Calculated properties

Q: What does HSE give for the orthorhombic MnFeGe(010) surface (Pmmn, #59) (film thickness 9.4 Å)?
A: The density of states within about 0.2 eV of the Fermi level is 0.342 states/eV per atom, the spin polarisation near the Fermi level is -3.47 % and the largest spin moment on one atom is 4.234 μB.

Q: What does OFR2 give for the tetragonal IrPtNi2Al4(100) surface (I4mm, #107) (film thickness 10.1 Å)?
A: The density of states within about 0.2 eV of the Fermi level is 0.399 states/eV per atom.

Q: What does HSE give for tetragonal Pt4GaSn (P4/mmm, #123)?
A: The density of states within about 0.2 eV of the Fermi level is 0.288 states/eV per atom.

Task: estimate the r²SCAN+rVV10 result for monoclinic RuCoNi (C2/m, #12).
Answer: density of states within about 0.2 eV of the Fermi level 1.206 states/eV per atom, spin polarisation near the Fermi level -13.37 % and largest spin moment on one atom 1.970 μB

Task: estimate the HSE result for the tetragonal HfTi3P2(100) surface (I4mm, #107) (film thickness 5.4 Å).
Answer: density of states within about 0.2 eV of the Fermi level 0.642 states/eV per atom

Q: What does DFT-LDA give for the hexagonal ScZnIn(10-10) surface (P-62m, #189) (film thickness 19.7 Å)?
A: The density of states within about 0.2 eV of the Fermi level is 0.772 states/eV per atom.

Q: What does r²SCAN+SOC give for the tetragonal LaPtRhGe2(100) surface (P4/nmm, #129) (film thickness 4.3 Å) (remark: doubtful)?
A: The density of states within about 0.2 eV of the Fermi level is 0.710 states/eV per atom.

Task: estimate the GGA-PBEsol result for tetragonal CaZnPtGe2 (I-4m2, #119).
Answer: density of states within about 0.2 eV of the Fermi level 0.337 states/eV per atom

Q: What does WC give for VPd3 (P63/mmc)?
A: The density of states within about 0.2 eV of the Fermi level is 0.818 states/eV per atom, the spin polarisation near the Fermi level is 60.73 % and the largest spin moment on one atom is 0.977 μB.

Q: What does r²SCAN+rVV10 give for monoclinic Sr4RhAg2 (C2/m, #12)?
A: The density of states within about 0.2 eV of the Fermi level is 0.570 states/eV per atom.

Task: estimate the DFT-LDA result for rhombohedral Sc4Co2Au (R-3m, #166).
Answer: density of states within about 0.2 eV of the Fermi level 0.582 states/eV per atom

Task: estimate the GGA-PBEsol result for tetragonal MgPd8 (I4/mmm, #139).
Answer: density of states within about 0.2 eV of the Fermi level 1.213 states/eV per atom, shear modulus (Hill average) 62.83 GPa, Young's modulus (Hill average) 168.9 GPa, elastic constant C11 285.1 GPa, elastic constant C12 100.0 GPa and elastic constant C13 156.6 GPa

Task: estimate the WC result for orthorhombic NiSi (nickel monosilicide) (Pmmn, #59).
Answer: density of states within about 0.2 eV of the Fermi level 0.273 states/eV per atom and mean Fermi velocity 5.870 10⁵ m/s

Task: estimate the GGA-PBEsol result for tetragonal Au4Si (I-42m, #121).
Answer: density of states within about 0.2 eV of the Fermi level 0.124 states/eV per atom

Q: What does r²SCAN+D3(BJ) give for the tetragonal NbVB(100) surface (I4/mmm, #139) (film thickness 4.9 Å)?
A: The density of states within about 0.2 eV of the Fermi level is 0.967 states/eV per atom.

Task: estimate the HSE result for tetragonal NbRh (P4/mmm, #123).
Answer: density of states within about 0.2 eV of the Fermi level 0.674 states/eV per atom and mean Fermi velocity 7.284 10⁵ m/s